Computed values

crystal, case, theory, remark, result
gas-phase reaction AlHMe2 + NH3 → AlHMe(NH2) + CH4, -, transition-state theory on ωB97M(2)//PBE0-D3(BJ), not checked against measurements; the barrier from the reactants' complex may be much higher, log10 of the rate per molecule in s⁻¹ under 100 Pa of the co-reactant (200 °C) -0.2; log10 of the rate per molecule in s⁻¹ under 100 Pa of the co-reactant (300 °C) 0.3; log10 of the rate per molecule in s⁻¹ under 100 Pa of the co-reactant (400 °C) 0.7
amorphous InGaZnO4 (cooled at 270 K/ps), "In atom (bonded to 5 O at 2.07 to 2.23 Å), defect-free, quenched sample 4", r2SCAN, "such values missed their lab check, which had only other elements; a learned potential made the glass; the sign means little, as η is near 1", quadrupole coupling C_Q of ¹¹⁵In -116 MHz; field-gradient asymmetry η 0.92
the gas-phase reaction Zr(NMe2)3(O2CH) → ZrH(NMe2)3 + CO2, -, ωB97M-V//PBE0-D3(BJ), not checked against measurements; the saddle lies below the separated products, activation enthalpy at 298 K (one step) 181.6 kJ/mol; Gibbs energy of activation at 298 K and 1 bar (one step) 182 kJ/mol; Gibbs energy of activation at 500 K and 1 bar (one step) 182 kJ/mol; Gibbs energy of activation at 700 K and 1 bar (one step) 182 kJ/mol
180° polarization domain wall on (11-20) in wurtzite-structure Al0.917Lu0.083N, "the armchair inversion boundary, one random arrangement of 240 sites", LDA on r2SCAN+rVV10 geometries, not checked against measurements, "wall energy 267 mJ/m²; mean barrier for the wall to move one step, held flat 268 mJ/m²"
free pair of neutral rubidium and ruthenium atoms, "lowest electronic state found, relative to the separate atoms", scalar-relativistic PBE0, not checked against measurements, interaction energy (1.3 Å apart) 48.63 eV; interaction energy (1.4 Å apart) 31.24 eV; interaction energy (1.5 Å apart) 19.60 eV; interaction energy (1.6 Å apart) 12.03 eV; interaction energy (1.8 Å apart) 4.171 eV; interaction energy (2 Å apart) 1.317 eV
fully OH-covered Si-face 4H-SiC(0001) surface (one OH on each surface Si), "band of the Si-O stretch of OH bonded to Si (mixed with the motion of the slab's own bonds; 2 modes per cell) at the reacting site before the step O-H* + SiMe3(NMe2) → O-SiMe3* + HNMe2, 1.0 nm² cell", PBEsol, an idealized termination, harmonic wavenumber (intensity-weighted mean) 846 cm-1
In substituting for Mo in free-standing monolayer 2H-MoSe2, -, HSE06, "may be a broken-symmetry spin state; such sites, shapes and spins missed their lab check", net spin moment (charge -2) 1 μB
diamond cubic Si, "carbon-vacancy complex, charge -1, spin 1/2, about Cs symmetry, nucleus: Si with 4 Si at 2.34 to 2.38 Å, 5.91 Å from the atom with the most spin, mean of 2 alike", DD-PBE0 on HSE06 geometries, the isotropic part lacks core polarization, isotropic ²⁹Si hyperfine coupling a -15.8 MHz; axial ²⁹Si hyperfine coupling b (A∥ = a + 2b) -3.47 MHz